First-principles data

## rhombohedral KLiTaNbO6 [R3]
HSE06@PBE results
computed bandgap energy: 4.35 eV